Computed values

compound	case	method	remark	E_TS(covered) − E_TS(clean), both relative to the gas phase [eV]
reaction Ru(PhEt)* → Ru(cyclo[C(CH2CH2)CHCHCHCHCH])* + H* on Ru(10-15) precovered with 13.3 O per nm²	1.35 nm² cell, PhEt: ethylbenzene	RPBE//rev-vdW-DF2	the surface itself rearranges; the search may have missed a lower arrangement of the layer; it binds differently on the clean surface	3.48
reaction Rh(C2H4)2(acac)* → Rh(CH3C(O)CHC(CH2)O)(C2H4)2* + H* on Rh(211) precovered with 11.2 B per nm²	1.78 nm² cell, acac: acetylacetonate	r2SCAN+rVV10//rev-vdW-DF2	the same calculation in rev-vdW-DF2 missed its lab check on clean surfaces' barriers; the slab's lower magnetic state isn't used; it binds differently on the clean surface	0.42
Ir(CH₂CHCH₂)(CO)₃* → Ir(CH₂CHCH)(CO)₃* + H* on Ir(111) precovered with 7.4 O/nm²	cell cross-section 1.61 nm^2	RPBE//rev-vdW-DF2	the barrier may be far too high, as the path may not begin at the reactant's lowest pose; the clean surface was searched harder than the layer	2.35